O-vacancy defect near the Hf₀.₅Zr₀.₅O₂(100) (orthorhombic)/Al₂O₃ (amorphous) interface, layer: amorphous Al₂O₃, distance from interface 2: 1.9 Å, bonded atoms: 3 Al by HSE06 hybrid DFT (remark: one site in one model; a metastable level; not converged with the cell's size; this method missed its lab check; includes rebonding) => vertical level above valence band of orthorhombic Hf0.5Zr0.5O2 (charge +1 to 0) 4.58 eV, relaxation energy after the vertical transition (charge +1 to 0) 1.58 eV, vertical level above valence band of orthorhombic Hf0.5Zr0.5O2 (charge 0 to +1) 1.33 eV, relaxation energy after the vertical transition (charge 0 to +1) 1.68 eV, mass-weighted displacement ΔQ between the charge states (+1/0) 5.7 amu^½ Å